Formula & Space group & Theory & Computed bandgap [eV] \\
\hline
Hf$_{2}$SiGe & P4/mmm & sX-LDA & 0.0 \\
PdPtSrO$_{6}$ & P312 & r2SCAN+rVV10 & 0.0 \\